Simulation summary

Calculations on PbAs<sub>2</sub>S<sub>4</sub> in Pnma with mBJ (remark: doubtful) yield a hole effective mass (harmonic mean over directions) of 1.054 mₑ.
Calculations on Ni<sub>2</sub>ZrTiO<sub>6</sub> in R3 with LDA yield a largest atomic spin magnetic moment of 1.509 Bohr magnetons.
Calculations on MgScV<sub>3</sub>O<sub>8</sub> in Cc with PBE+U yield a magnetization M of 0.31 Bohr magnetons per atom.
With MACE-MPA-0 (machine-learned potential), we obtain for InZnSiN3 in Cc a volume of 12.2 Å³/atom.
Calculations on Au<sub>4</sub>NF in P-43m with B3LYP yield a computed E<sub>g</sub> of 1.10 eV.
With TPSS, we obtain for Zr<sub>2</sub>HfN<sub>3</sub> in Immm an electronic density of states near the Fermi level (within about 0.2 eV) of 0.314 states/eV per atom.
Calculations on FeNi2Pt in Pmmm with PBEsol yield an electronic density of states near the Fermi level (within about 0.2 eV) of 1.078 states/eV per atom, a mean Fermi velocity ⟨v<sub>F</sub>⟩ of 2.657 10⁵ m/s, a spin polarization ratio near the Fermi energy of -55.10 % and a largest atomic spin magnetic moment of 2.822 Bohr magnetons.
With PBEsol, we obtain for ordered Sn<sub>0.25</sub>Ge<sub>0.75</sub> in R3m (+1% equibiaxial strain in (0001)) a length of lattice vector a of 4.212 Å, a unit-cell parameter c of 20.39 Å, a density of 5.352 g/cm3, a mean nearest-neighbour (NN) spacing of 2.517 Å, a minimum distance from Ge to its nearest neighbors of 2.457 Å and a largest Ge–ligand distance in the first coordination shell of 2.650 Å.
With PBEsol, we obtain for LaAgOSe in I4<sub>1</sub>md (under 4 GPa) a length of lattice vector a of 4.625 Å, a unit-cell parameter c of 13.95 Å, a density of 7.610 g/cm3, a mean nearest-neighbour (NN) spacing of 2.349 Å, a minimum distance from La to its nearest neighbors of 2.296 Å and a largest La–ligand distance in the first coordination shell of 2.296 Å.
Calculations on Pb<sub>2</sub>ZrSnO<sub>6</sub> in P4mm with SevenNet-l3i5 (machine-learned potential) yield an E<sub>f</sub> of -1.90 eV atom⁻¹.
Calculations on cooperite (platinum(II) sulfide) (+1% equibiaxial strain in (001)) with GFN1-xTB (tight binding) (remark: doubtful: it relaxed to a cell whose proportions differ from the given one's by over 8%; without LO-TO splitting) yield a highest optical phonon frequency at Γ of 373 1/cm.
Calculations on SrCaTi<sub>2</sub>O<sub>6</sub> in I-42m with SevenNet-l3i5 (machine-learned potential) yield an E<sub>f</sub> of -3.13 eV atom⁻¹.
Calculations on ordered Sc<sub>0.5</sub>Ga<sub>0.5</sub>N in R-3m with PBEsol yield a volume of 10.3 Å³/atom.
Calculations on LiNbO3-type zinc metastannate with SevenNet-l3i5 (machine-learned potential) yield an E<sub>f</sub> of -1.52 eV atom⁻¹.
With PBEsol, we obtain for TiSi in Cmmm (-1% uniaxial strain along [010]) (remark: without LO-TO splitting) a highest optical phonon frequency at Γ of 369 1/cm.
With GFN1-xTB (tight binding), we obtain for rutile (titanium dioxide) (-1.2% equibiaxial strain in (110)) a hole effective mass (harmonic mean over directions) of 0.863 mₑ, an elastic strain energy of 3.208 meV atom⁻¹ and a mean in-plane stress σ<sub>∥</sub> (positive = tensile) of -4.726 GPa. Experiment gives unstrained TiO2 (anatase, I41/amd) a hole mass of 0.8 m_e (298 K).